DFT results

compound	case	method	remark	segregation energy from the ninth atomic layer to the third atomic layer (between the dimer rows) (negative if favourable) [eV]
hydrogen-covered Si(001) (2×1 reconstruction, lateral strain −3.0%)	neutral S atom on Si's site, A$_{cell}$ = 2.22 nm²	r²SCAN+rVV10	this method missed its lab check; a carrier lies partly on the slab's underside; includes a rearrangement of the surface; other bonds change too; the dopant has lost some of that site's bonds	-0.06